{"formula": "SrAg2SnS4", "sg": "I222", "case": "-2.4% uniaxial strain along [010]", "xc": "MS0", "volume [Å³ per atom]": 24.4}